Simulation summary

Compound & Space group & System & Theory & net magnetization [μB per atom] \\
\hline
fcc Co & - & (001) face, 19.1 Å film & PBEsol & 1.64 \\
Co2AgCu & Cm & (010) surface, 3.9 Å film & PBEsol & 0.91 \\
CoRh & R-3m & (10-10) face, 6.1 Å film & PBEsol & 1.29 \\
RbFeMo2O8 & P-3m1 & (10-10) surface, 14.6 Å film & LDA & 0.19 \\